We ran rev-vdW-DF2 on the reaction Ru(MeCp)2* → Ru(MeCp)* + (MeCp)* on Ru(0001) precovered with 1.3 (MeCp) per nm² (surface cell area 1.59 nm²) (remark: this method missed its lab check on clean surfaces' barriers; DFT didn't follow the whole path) and found that its activation barrier relative to the adsorbed reactant is 1.46 eV and its apparent activation energy relative to the gas-phase reactant is 0.47 eV.

When the reaction Ir(C2H4)2(Cp)* → Ir(C2H4)2* + (Cp)* on Ir(211) precovered with 7.7 NH per nm² (1.82 nm² cell) is calculated with rev-vdW-DF2, the stretched Ir-C bond length in the TS geometry (bond breaking) is 2.83 Å, the TS imaginary mode frequency with a frozen slab (absolute value) is 111 cm⁻¹, the net atomic Bader charges summed over the adsorbate in the transition state is -0.54 e and the ZPE difference between transition state and initial state is -0.06 eV.